Simulation summary

With MS-PBEl, we obtain for tetragonal TaNb2Mn3 (No. 123) a formation energy per atom of -0.22 eV atom⁻¹.
With MACE-MPA-0 (machine-learned potential), we obtain for orthorhombic BaLaIr2Ge6 (No. 38) a formation energy per atom of -0.61 eV atom⁻¹.
Calculations on cubic Nb3Ir (No. 223) with DFT-LDA yield a formation energy per atom of -0.42 eV atom⁻¹.
Calculations on TiNbSiC (P-3m1) with DFT (PBEsol) yield a formation energy per atom of -0.76 eV atom⁻¹.
Calculations on monoclinic Ba2CuAgCd2S5 (No. 8) with SG4 yield a formation energy per atom of -1.00 eV atom⁻¹.
Calculations on cubic TaRh2In (No. 225) with MACE-MPA-0 (machine-learned potential) yield a formation energy per atom of -0.41 eV atom⁻¹.
With DFT (PBEsol), we obtain for orthorhombic IrInS (No. 31) a formation energy per atom of -0.33 eV atom⁻¹.
With MACE-MPA-0 (machine-learned potential), we obtain for monoclinic NaSbO2 (No. 15) a formation energy per atom of -1.65 eV atom⁻¹.
With SevenNet-l3i5 (machine-learned potential), we obtain for rhombohedral ZnHfO3 (No. 161) a formation energy per atom of -2.64 eV atom⁻¹.
Calculations on trigonal TiWS2Te2 (No. 156) with r2SCAN meta-GGA (remark: doubtful: it includes the strain energy of another functional's geometry) yield a formation energy per atom of -0.73 eV atom⁻¹.
Calculations on monoclinic SrCaAl2Si2O8F2 (No. 5) with mBEEF yield a formation energy per atom of -3.43 eV atom⁻¹.
With HSE06 hybrid DFT, we obtain for orthorhombic Nb3TiCN2 (No. 44) a formation energy per atom of -1.04 eV atom⁻¹.